DFT results

compound, space group, system, method, remark, volume [Å3/atom]
Ge1 Hg1 Se2, Pmn2₁, (001)-plane biaxial strain: +1.2%, PBEsol, -, 23.9
Al2Mo, P-3m1, -, PBEsol, -, 14.9
Mn₂HgTe₃ (manganese mercury telluride), Imm2, -, PBE, not the ground state, 33.5
ordered Sn₀.₃₁₂₅Ge₀.₀₆₂₅Si₀.₆₂₅, P2, -, PBEsol, -, 24.2